Computed values

PtLuAs (P6_3/mmc, no. 194) (at the r2SCAN equilibrium geometry) was studied in HSE06 + Boltzmann transport with a constant relaxation time (remark: the same calculation in r2SCAN missed its lab check on Hall coefficients for a constant mean free path; so anisotropic that a polycrystal's value can lie far from the mean), where its ordinary Hall coefficient R_0 at 295 K in a weak field parallel to a (negative for electron-like carriers) equals -3.97 ×10⁻¹⁰ m³/C, its normal Hall coefficient at 295 K in a weak magnetic field parallel to c (negative for n-type conduction) equals 28.6 ×10⁻¹⁰ m³/C and its direction-averaged ordinary low-field Hall coefficient R_H at 295 K (negative for electrons) equals 6.88 ×10⁻¹⁰ m³/C.